Within PBEsol, IrNiSi2 (iridium nickel silicide) (space group #26) is found to have a formation energy from the elements of -0.7 eV atom⁻¹.
Within r2SCAN, ZrMoSi (space group Pnma) is found to have a formation energy from the elements of -0.8 eV atom⁻¹.
the Ta-Pt-Ga compound TaPtGa (space group #216) was studied in PBEsol, where its formation energy from the elements equals -0.6 eV atom⁻¹.
Al3Ga2P3Se3 (space group Pmm2) was studied in SCAN+rVV10, where its formation energy from the elements equals -0.7 eV atom⁻¹.
the Hf-Mn-In compound Hf3Mn2In (space group #65) was studied in r²SCAN+rVV10 (remark: doubtful: a missing or small moment may come from starting with too little spin, or none), where its formation energy from the elements equals 0.0 eV atom⁻¹.
Within LDA, In4PAsN2 (space group #111) (remark: doubtful: it includes the strain energy of another functional's geometry) is found to have a formation energy from the elements of 0.0 eV atom⁻¹.
PtZrSe3Te (space group P3m1) was studied in vdW-DF3-opt2, where its formation energy from the elements equals -0.7 eV atom⁻¹.
Within r2SCAN, the Ta-Nb-Mo compound Ta4NbMo7 (space group #139) is found to have a formation energy from the elements of -0.2 eV atom⁻¹.
Ta4GeSi7 (space group Pmm2) was studied in BEEF-vdW, where its formation energy from the elements equals -0.3 eV atom⁻¹.
HfMoSi4C6 (space group #25) was studied in SCAN (remark: doubtful: it includes the strain energy of another functional's geometry), where its formation energy from the elements equals -0.1 eV atom⁻¹.
Within LDA, TlAlF4 (space group P4/mmm) is found to have a formation energy from the elements of -3.2 eV atom⁻¹.
SiGe2 (space group #44) was studied in r2SCAN, where its formation energy from the elements equals 0.0 eV atom⁻¹.
Within r²SCAN-L, Hf4Ir4BiSb3 (space group P-43m) is found to have a formation energy from the elements of -0.9 eV atom⁻¹.
TaSn3S5Se3 (space group #6) was studied in r2SCAN (remark: doubtful: it includes the strain energy of another functional's geometry), where its formation energy from the elements equals -0.6 eV atom⁻¹.
Ge5STe4 (space group #12) was studied in AM05 (remark: doubtful: it includes the strain energy of another functional's geometry), where its formation energy from the elements equals -0.1 eV atom⁻¹.
wolframite-type nickel tungsten oxide was studied in LDA (remark: not the ground state; doubtful: it includes the strain energy of another functional's geometry), where its formation energy from the elements equals -1.9 eV atom⁻¹. In the lab, it shows a formation enthalpy of -1128.8 kJ/mol (monoclinic, 298 K).
MoNbW2C2 (space group Pm) was studied in LDA (remark: doubtful: it includes the strain energy of another functional's geometry), where its formation energy from the elements equals -0.2 eV atom⁻¹.
Within LDA, MgSnN2 (space group I-42d) is found to have a formation energy from the elements of -0.6 eV atom⁻¹.
AlPbO3 (aluminum lead oxide) (space group #162) was studied in PBEsol, where its formation energy from the elements equals -1.9 eV atom⁻¹.
the Nb-Zn compound Nb2Zn (space group #139) was studied in WC, where its formation energy from the elements equals 0.0 eV atom⁻¹.
Within r2SCAN, the Ti-Mo-Ga compound TiMo2Ga (space group #123) is found to have a formation energy from the elements of -0.2 eV atom⁻¹.
Ti2GaAl3 (space group Cmmm) was studied in PET-OMat-S (machine-learned potential), where its formation energy from the elements equals -0.4 eV atom⁻¹.
Within HSE06, BaPbBiTaO6 (space group #8) is found to have a formation energy from the elements of -2.1 eV atom⁻¹.
Within MACE-MPA-0+D3(BJ) (machine-learned potential), Cd2ScIn3O8 (cadmium scandium indium oxide) (space group #166) is found to have a formation energy from the elements of -2.0 eV atom⁻¹.
Within AM05, V5Ge (vanadium germanide) (space group #65) is found to have a formation energy from the elements of -0.2 eV atom⁻¹.
the Y-Sc-Al compound YScAl4 (space group #216) was studied in LDA, where its formation energy from the elements equals -0.6 eV atom⁻¹.
Within SevenNet-l3i5 (machine-learned potential), RbKAs2F8 (space group #5) is found to have a formation energy from the elements of -2.5 eV atom⁻¹.
Mo2IrRu5Al4 (space group I4/mmm) was studied in optPBE-vdW, where its formation energy from the elements equals -0.5 eV atom⁻¹.
Ga4Te3SSe2 (space group #8) was studied in PBEsol, where its formation energy from the elements equals -0.4 eV atom⁻¹.
the Ti-Nb-Ga-Al compound TiNbGaAl (space group #47) was studied in RPA@r²SCAN, where its formation energy from the elements equals -0.4 eV atom⁻¹.
Within HSE06, the Zr-Ru-Pd compound Zr4RuPd (space group #123) is found to have a formation energy from the elements of -0.5 eV atom⁻¹.
Mg2Sc2Cu4B (space group I4/mmm) was studied in r²SCAN+SOC, where its formation energy from the elements equals 0.0 eV atom⁻¹.